- amorphous InGaZnO$_{4}$ with a low mass density of 5.53 g cm⁻³, O atom (neighbours Ga at 1.87 Å (which has 4 O), In at 2.15 Å (5 O), In at 2.19 Å (5 O); 2.86 Å from the defect) at an O vacancy (charge 0; the missing O was bonded to 3 In; nearest metals In at 1.8 Å, In at 2.3 Å, In at 2.3 Å, Ga at 3.6 Å and Zn at 3.6 Å): HSE06 ΔSCF on r²SCAN geometries (remark: not checked against measurements; a learned potential made the glass) O 1s BE shift vs. mean O BE of the defect-free film -0.51 eV
- low quartz (silica), V$_\text{Si}$–H$_\text{i}$ center, charge -1, atom: O with 1 H at 1.07 Å and 1 Si at 1.58 Å, 1.1 Å from the defect: r²SCAN ΔSCF (remark: such values missed their lab check) ΔBE(O 1s) vs. defect-free bulk -2.44 eV, O 1s BE shift due to initial-state effects, relative to the perfect lattice -2.25 eV, screening contribution to the O 1s binding-energy shift with respect to the pristine crystal -0.19 eV